Calculated properties

When AgAuTe2 in P4/mmm, #123 is calculated with DFT (r2SCAN), the reflectance (450 nm) is 52 %, the reflectance (550 nm) is 39 %, the reflectance (633 nm) is 55 % and the reflectance (650 nm) is 69 %.
When Ta2PtSe7 in C2/m, #12 is calculated with r2SCAN+rVV10, the bulk modulus is 40 GPa.
We ran r2SCAN+U on Li5Cu3Ni2O10 in P-1 and found that its nearest neighbours (Ni–O) is 1.86 Å, its nearest neighbours (Cu–O) is 1.89 Å and its nearest neighbours (Li–O) is 2.02 Å.
We ran r2SCAN shifted to the HSE06 gap on BaHf(BO3)2 in R-3c, #167 and found that its refractive index at long wavelengths is 1.76, its electronic permittivity is 3.08, its refractive index at 589 nm is 1.77, its birefringence at long wavelengths is 0.073, its birefringence at 589 nm is 0.077 and its Abbe number is 58.